{"formula": "CdI₄Sn", "sg": "R3̄m, rhombohedral", "xc": "r2SCAN", "electron band mass [m0]": 0.49}
{"formula": "γ-PdCl2", "sg": "P21/c", "xc": "r2SCAN+rVV10", "m*_DOS,e [m0]": 1.16, "minimum directional electron effective mass [m0]": 0.44, "effective electron mass mn* in the direction of largest mass [m0]": 1.22, "energy separation to the next conduction band at the CBM [eV]": 0.48, "hole DOS mass [m0]": 1.66, "minimum eigenvalue of the hole effective-mass tensor [m0]": 1.13}
{"formula": "Bi₂CsMg₂", "sg": "I4/mmm, tetragonal", "case": "wavelength: 1550, thickness: 10", "xc": "r2SCAN, for the best-conducting or the mean polarisation", "lowest plasmon energy ħω_p (highest-conductivity or averaged polarization) [eV]": 3.80}
{"formula": "As₂CdO₆", "sg": "P3̄1m, trigonal", "xc": "r2SCAN, of the electrons alone, at long wavelengths", "n": 1.941, "optical birefringence": 0.140}